Compound; Space group; Case; Functional; Remark; Result
BaIrGa6; P4/mmm; neutral Ga vacancy (next to 5 Ga), 32-atom cell, from the pure elements; vdW-DF-C09; doubtful: it includes the strain energy of another functional's geometry; defect formation enthalpy ΔHf 1.36 eV
MoPd₂Ge₃ (010); Pmc2₁, orthorhombic; t_film = 9.3 Å; r2SCAN meta-GGA; -; surface formation energy 2.20 J/m²
MgCd₂Zn₂S₅; Cm, monoclinic; -; PET-MAD-S 1.6 (machine-learned potential); -; formation energy per atom -1.06 eV atom⁻¹
Mn (0001); P6₃/mmc, hexagonal; t_film = 15.9 Å; HSE06 hybrid DFT; -; average DOS within approximately ±0.2 eV of the Fermi level 0.605 states/eV per atom
ScCo2C; P6222; neutral Co vacancy, 36-atom cell; HISS; -; average DOS within approximately ±0.4 eV of the Fermi level 0.360 states/eV per atom
La₆In₂C; Fm3̄m, cubic; neutral In-on-La antisite, supercell of 36 atoms; r2SCAN meta-GGA; doubtful: the result may have an error that comes from the set-up or the analysis; average displacement of first-nearest-neighbor atoms away from the defect site -0.101 Å
SrNi₂Ge₂ (101); I4/mmm, tetragonal; t_film = 11.5 Å; r2SCAN meta-GGA; -; surface formation energy 1.09 J/m²
Mg₂MnI₆; P3̄1m, trigonal; isolated sheet, thickness 1 layer; rVV10; -; largest local spin magnetic moment μ_spin 4.517 Bohr magnetons
CdHg₃Se₃Te; R3m, rhombohedral; As substitutional on Te, 1/4 substitution; DFT (PBEsol); doubtful; "total spin magnetic moment of the cell 0.211 Bohr magnetons; largest local spin magnetic moment μ_spin 0.025 Bohr magnetons"
AuAg₃; I4/mmm, tetragonal; -; AM05; doubtful; average DOS within approximately ±0.4 eV of the Fermi level 0.270 states/eV per atom
Ru2Ir3Co2; C2/m; -; r2SCAN+rVV10; -; "average DOS within approximately ±0.2 eV of the Fermi level 0.991 states/eV per atom; degree of spin polarisation around EF -15.52 %; largest local spin magnetic moment μ_spin 1.960 Bohr magnetons"
FeIr₂Rh (100); I4̄m2, tetragonal; t_film = 3.8 Å; r2SCAN meta-GGA; -; surface formation energy 2.58 J/m²
Ca₃Pd₂; R3̄, rhombohedral; neutral Pd-on-Ca antisite (10-fold site), supercell size: 30 atoms, chemical potential limit: Ca-rich; HSE06 hybrid DFT; doubtful: it includes the strain energy of another functional's geometry; defect formation enthalpy ΔHf 2.22 eV
LaThPt₄Si₄; C2/m, monoclinic; Al substitutional on Si (site 2 of 2), 1/12 substitution; HSE06 hybrid DFT; doubtful: the cells may differ in a second way, such as a distortion that only some of them made, so their differences needn't come from the stated change; average DOS within approximately ±0.4 eV of the Fermi level 0.341 states/eV per atom
AgCuCdSiS₄; I4̄, tetragonal; Tl substitutional on Cd, 1/4 substitution; MACE-MPA-0+D3(BJ) (machine-learned potential); -; substitution energy E_sub 1.03 eV
Zr3PdZn2; P4/mmm; (110) surface, 9.4 Å film; PET-OMat-S (machine-learned potential); -; surface formation energy 1.43 J/m²
YNi2Cu4; I4/mmm; (101) surface, 7.6 Å film; HSE12s+SOC; doubtful: it includes the strain energy of another functional's geometry; surface formation energy 1.54 J/m²
Hf2Zr2TaSe10; P-3m1; neutral Ta-on-Zr antisite, 45-atom cell, from the pure elements; HSE06+D3(BJ); doubtful: it includes the strain energy of another functional's geometry; defect formation enthalpy ΔHf 2.44 eV
Cu₄C₄N₄Se₃S; R3m, rhombohedral; -; PET-OMat-S (machine-learned potential); -; "VRH shear modulus G 16.63 GPa; E_Hill 44.19 GPa; second-order elastic constant C11 51.05 GPa; second-order elastic constant C12 25.20 GPa; second-order elastic constant C13 25.76 GPa; second-order elastic constant C33 184.6 GPa"
AuAgSb; F4̄3m, cubic; -; PET-MAD-S 1.6 (machine-learned potential); -; formation energy per atom 0.03 eV atom⁻¹
NbWTe₄; P3̄m1, trigonal; -; rev-vdW-DF2; doubtful: a reported test of magnetic order or of stability may not show what is said of it; average DOS within approximately ±0.4 eV of the Fermi level 0.489 states/eV per atom
NbWSi3C5; P3m1; neutral C-on-Si antisite (site 2 of 3), 40-atom cell, from the pure elements; N12; doubtful: it includes the strain energy of another functional's geometry; defect formation enthalpy ΔHf 4.55 eV
SrIrIn₄; Pmma, orthorhombic; -; r2SCAN meta-GGA; -; "cell parameter a 8.688 Å; lattice parameter b 4.364 Å; cell length c 7.686 Å; density ρ 8.422 g/cm³; average distance from each atom to its closest neighbor 2.838 Å; Sr–neighbour distance averaged over the 13 closest atoms 3.528 Å"
SrPdAl₃ (100); I4mm, tetragonal; t_film = 10.8 Å; HSEsol; -; workfunction 3.80 eV
Ti5WGe2Si2; Cmmm; -; DFT (PBEsol); -; average DOS within approximately ±0.2 eV of the Fermi level 0.777 states/eV per atom
Mg₂C₃; Pnnm, orthorhombic; -; r2SCAN meta-GGA; -; "VRH shear modulus G 49.50 GPa; E_Hill 126.8 GPa; polycrystalline Poisson's ratio ν (Hill average) 0.280; longitudinal sound velocity vl (polycrystalline) 8.501 km s⁻¹; transverse acoustic velocity vT in polycrystalline form 4.697 km s⁻¹; ΘD (elastic) 670.9 K"
SrYAgSe₃; P2₁/m, monoclinic; -; SevenNet-l3i5 (machine-learned potential); -; K0 45 GPa
SrAl₂H₂; -; slab model of the (112̄0) surface, thickness: approx. 14 Å; DFT (PBEsol); -; average DOS within approximately ±0.2 eV of the Fermi level 0.292 states/eV per atom
MgGeF₄; P1, triclinic; isolated sheet, thickness 1 layer; r2SCAN+rVV10; doubtful: it includes the strain energy of another functional's geometry; formation energy per atom -2.96 eV atom⁻¹
BaPdGa₆; P4/mmm, tetragonal; neutral Pd-on-Ga antisite (next to 3 Ga and 2 Pd), 32-atom supercell, referenced to the pure elements; r2SCAN meta-GGA; -; defect formation enthalpy ΔHf 0.09 eV
WRu₂Zn; P4/mmm, tetragonal; -; vdW-DF3-opt1; -; calculated energy gap 0.00 eV
VMn₂Zn (110); P4/mmm, tetragonal; t_film = 4.1 Å; r2SCAN meta-GGA; doubtful; "average DOS within approximately ±0.2 eV of the Fermi level 0.679 states/eV per atom; degree of spin polarisation around EF 4.78 %; largest local spin magnetic moment μ_spin 3.810 Bohr magnetons"